DFT results

amorphous InGaZnO_x (In/Ga/Zn molar ratio 1/4/1), 12 In atoms, non-defective cell, melt-quench realization 7 by DFT (r2SCAN) (remark: not checked against measurements; a learned potential made the glass) => σ of the initial-state In 1s CLS over atoms 0.35 eV, initial-state min(EB) − ⟨EB⟩ for In 1s -0.44 eV, highest initial-state In 1s binding energy minus the mean for the same atoms 0.67 eV